Computed values

LaAu2Zn2 (I4/mmm), under uniaxial strain of +1% in the [001] direction by vdW-DF-cx => volume 20.4 Å³/atom